DFT results

Pb/AlGaSb<sub>2</sub>(001) / DFT (r2SCAN) / interface energy 0.42 J/m²
Pm-3m RbGeI<sub>3</sub>(110) on Immm RbO(001) / r²SCAN+rVV10 / work of separation 0.33 J/m² / shortest distance across 3.74 Å / interface dipole 2.96 eV
Pnma LaFeO<sub>3</sub>(110) on P6<sub>3</sub>mc BeO(0001)A / r²SCAN+rVV10 / work of separation 2.31 J/m² / shortest distance across 1.51 Å / interface dipole 0.62 eV
Fm-3m MgO(100) on P-3m1 Li<sub>2</sub>CeN<sub>2</sub>(0001) / r²SCAN+rVV10 / work of separation 1.10 J/m² / shortest distance across 1.86 Å / interface dipole 0.92 eV
Zr_Mo at the Mo(110)/4H-SiC(0001) interface, 1.22·10¹⁴ at./cm² / DFT (r2SCAN) (remark: the contact is strongly strained; an idealized interface; this method failed its lab check on Si and Ge) / energy relative to the main interface site (in place of Mo, in the first atomic layer of Mo) 0.00 eV / energy relative to the main interface site (in place of Mo, in the interior of Mo) 1.08 eV
Al0.25Ga0.75Sb/InAs on GaSb(110) / HSE06 with spin–orbit coupling / electron barrier from the first layer into the second -1.133 eV / hole barrier from the first layer into the second 0.500 eV / calculated first layer's gap 0.886 eV / calculated second layer's gap 0.253 eV
Fm-3m NaF(100)/Pa-3 MgTe<sub>2</sub>(100) interface / r²SCAN+rVV10 with HSE06 band edges / valence offset (film less substrate) -3.12 eV / conduction offset (film less substrate) 3.97 eV
Zr<sub>6</sub>FeAl<sub>2</sub>/AlGaN<sub>2</sub>(000-1) / r²SCAN with HSE06 band edges (remark: this method failed its lab check) / electron barrier 1.01 eV / hole barrier 3.17 eV
Ag(111) on Ti2N(110) (anti-rutile structure) / r²SCAN+rVV10 / work of separation 2.38 J/m² / work of adhesion (at most twice the metal's surface energy) 2.38 J/m² / contact angle 23 degrees / spacing 1.88 Å
K/GaSb(100) / r²SCAN with HSE06 band edges (remark: this method failed a lab check: a barrier's change between two contacts on one III–V crystal; this method failed a lab check: a barrier's change between two nitrides or other such compounds on Si or Ge) / electron barrier 0.00 eV / hole barrier 0.54 eV
AuCu<sub>3</sub>/β-Ga<sub>2</sub>O<sub>3</sub>(-201) / DFT (r2SCAN) / interface energy 1.49 J/m²
Fm-3m Al(110) on C2/c VS<sub>4</sub>(010) / r²SCAN+rVV10 / shortest distance across 2.26 Å / interface dipole -0.36 eV
I4/mmm TiAl<sub>3</sub>(001) on Cmc2<sub>1</sub> Bi<sub>2</sub>GeO<sub>5</sub>(100) / r²SCAN+rVV10 (remark: this method failed a lab check: work of separation) / work of separation 3.47 J/m²
Ag(111) on NaF(001) (rock salt structure) / r²SCAN+rVV10 with HSE06 band edges / electron barrier 4.33 eV
In0.6875Ga0.3125As/ZnTe on MgS0.5Te0.5(110) / HSE06 with spin–orbit coupling (remark: this method failed a lab check: barrier for electrons) / electron barrier from the first layer into the second 1.634 eV
amorphous HfSiO<sub>4</sub> with a largely disordered Zn<sub>3</sub>Ti overlayer, interfacial oxygen 2 nm⁻² / DFT (r2SCAN) (remark: a learned potential made the glass) / work function of the parted electrode 4.201 eV / unrelaxed work of separation 1.644 J/m²
P21/c ZrO2(110) on P-1 Mg2V2O7(001) / r²SCAN+rVV10 / work of separation 1.41 J/m² / shortest distance across 1.97 Å / interface dipole 0.07 eV
InGaP (37.5% In)/InAlP (56.25% In), pseudomorphic on GaAs(001) / HSE06 with spin–orbit coupling / electron barrier from the first layer into the second 0.003 eV / hole barrier from the first layer into the second 0.249 eV / calculated first layer's gap 1.951 eV / calculated second layer's gap 2.203 eV
monolayer HfSe2 on NiAl(110) / r²SCAN+rVV10 with HSE06 band edges (remark: this method failed a lab check: a barrier's change between two contacts, against spectra) / electron barrier 0.304 eV / hole barrier 0.832 eV
P6<sub>3</sub>mc ZnO(11-20)/P-43m Cu<sub>3</sub>TaS<sub>4</sub>(100) interface / r²SCAN+rVV10 with HSE06 band edges / valence offset (film less substrate) -0.46 eV / conduction offset (film less substrate) -0.79 eV
P-4m2 AlInP<sub>2</sub>(112) [zincblende (110)] with a P6<sub>3</sub>/mmc Nb<sub>2</sub>GaC(0001) overlayer / r²SCAN+rVV10 with HSE06 band edges (remark: this method failed a lab check: a barrier's change between two metals on one substrate) / electron barrier 0.63 eV / hole barrier 1.56 eV
Ca<sub>0.5</sub>Pb<sub>0.5</sub>HfO<sub>3</sub>/LaInO<sub>3</sub>, pseudomorphic on LaInO<sub>3</sub>(001) / a dielectric-dependent hybrid with spin–orbit coupling / hole barrier from the first layer into the second 0.766 eV / calculated first layer's gap 4.430 eV / calculated second layer's gap 4.780 eV
2L-NbSe<sub>2</sub> (SG 160) / r²SCAN+rVV10 (remark: this method failed a lab check: work of separation) / work of separation 0.363 J/m²
F-43m BN(110) on P2<sub>1</sub>/c SrBiO<sub>3</sub>(10-1) / r²SCAN+rVV10 / work of separation 1.82 J/m² / shortest distance across 1.50 Å / interface dipole 2.49 eV
F-43m AlP(110)/I-42d CuInS<sub>2</sub>(110) interface / r²SCAN+rVV10 with HSE06 band edges / valence offset (film less substrate) -0.42 eV
P-6m2 LiPd(0001) on P2<sub>1</sub>/c Ag<sub>2</sub>SiS<sub>3</sub>(001) / r²SCAN+rVV10 (remark: this method failed a lab check: work of separation) / work of separation 1.26 J/m²
amorphous Zr<sub>0.9</sub>Mg<sub>0.1</sub>O<sub>1.9</sub> on GaN / DFT (r2SCAN) (remark: a learned potential made the glass) / insulator density 5.199 g/cm³ / insulator's optical permittivity 4.479
P-3m1 Li<sub>2</sub>CeN<sub>2</sub>(0001) on R-3 CrGeTe<sub>3</sub>(0001) / r²SCAN+rVV10 / work of separation 0.49 J/m² / shortest distance across 2.81 Å / interface dipole -2.25 eV
Ag(111) on MoO2(−101) (tugarinovite structure) / r²SCAN+rVV10 / work of separation 0.71 J/m² / work of adhesion (at most twice the metal's surface energy) 0.71 J/m² / contact angle 115 degrees / spacing 2.20 Å
Pt/InAlAs<sub>2</sub>(001) / DFT (r2SCAN) / interface energy -1.51 J/m²
GaS/ZrS<sub>3</sub> van der Waals heterostructure / r²SCAN+rVV10 with HSE06 band edges / electron barrier from the lower sheet into the upper 1.083 eV
TiPt<sub>8</sub>/ZnO(0001) / r²SCAN with HSE06 band edges (remark: this method failed its lab check) / electron barrier -0.19 eV / hole barrier 2.68 eV